First-principles data

Calculations on KAu3O2 [No. 164] with PBE yield a C44 of 0.28 GPa.

With PET-OMat-S (machine-learned potential), we obtain for ordered KAgSe0.5Te0.5 [No. 99] a C44 of 11.80 GPa.

With PBE, we obtain for ordered In0.5Ga0.5P [No. 115] (in the unit cell of InGaAs2) (remark: doubtful) a C44 of 38.50 GPa, a Poisson's ratio from the Hill-averaged bulk and shear moduli of 0.150, a vL (polycrystal) of 4.490 km/s, a speed of sound (shear waves, polycrystal) of 2.881 km/s and a Debye temperature derived from elastic moduli of 314.4 K.

Calculations on dibarium titanate [No. 139] (in the unit cell of Sr2TiO4) with MACE-MPA-0 (machine-learned potential) yield a C44 of 27.90 GPa.

With PET-OMat-S (machine-learned potential), we obtain for HfSi5N8 [I-4] (remark: doubtful: the cell is unstable against strain in DFT) a C44 of 133.0 GPa.

With PBE+D3(BJ), we obtain for WZrS4 [No. 187] a C44 of 9.27 GPa.

Calculations on Fe2Co2Pd [I4mm] with MACE-MPA-0 (machine-learned potential) (remark: doubtful: it relaxed to a cell whose proportions differ from the given one's by over 8%) yield a C44 of 114.1 GPa.

Calculations on Ca2LaRuO6 [No. 148] (in the unit cell of Ba2LaRuO6) with PBEsol yield a C44 of 46.07 GPa, a maximum local spin moment of 1.557 μ_B, a Poisson's ratio from the Hill-averaged bulk and shear moduli of 0.220, a vL (polycrystal) of 5.496 km/s, a speed of sound (shear waves, polycrystal) of 3.294 km/s and a Debye temperature derived from elastic moduli of 436.8 K.